Simulation summary

Cr<sub>4</sub>Al<sub>11</sub> (space group P-1, no. 2) | r2SCAN | elastic constant (C44) 67.6 GPa | elastic constant (C55) 81.6 GPa | elastic constant (C66) 72.0 GPa | elastic constant (C14) 4.2 GPa | elastic constant (C15) -2.4 GPa | elastic constant (C16) -27.4 GPa
Y2Ag2Au (space group I4/mmm) | r2SCAN | elastic constant (C11) 116 GPa | elastic constant (C12) 80.3 GPa | elastic constant (C13) 70.6 GPa | elastic constant (C33) 115 GPa | elastic constant (C44) 36.0 GPa | elastic constant (C66) 50.8 GPa
ZrAuZn<sub>2</sub> (space group Cmcm, no. 63) | r2SCAN | elastic constant (C44) 43.2 GPa | elastic constant (C55) 70.9 GPa | elastic constant (C66) 27.9 GPa
Hf<sub>2</sub>TiN<sub>2</sub> (space group C2/m, no. 12) | r2SCAN | elastic constant (C44) 119 GPa | elastic constant (C55) 141 GPa | elastic constant (C66) 124 GPa | elastic constant (C15) 3.7 GPa | elastic constant (C25) 17.0 GPa | elastic constant (C35) -21.7 GPa